DFT results

A Zn atom (bonded to 4 O; 3.64 Å from the defect) at an O vacancy holding one H (charge -1; as H on metal; the missing O was bonded to 2 In and 1 Zn; nearest metals In at 1.8 Å, In at 1.8 Å, Zn at 2.0 Å, Ga at 3.0 Å and Ga at 3.4 Å) in amorphous InGaZnO₄ quenched at 3 K/ps was studied in HSE06 on r2SCAN geometries (remark: such values missed their lab check; a learned potential made the glass; metals trap two of the electrons, and in HSE06 such forms are almost never as stable as charge +1), where its quadrupole coupling C_Q of ⁶⁷Zn equals 31.1 MHz.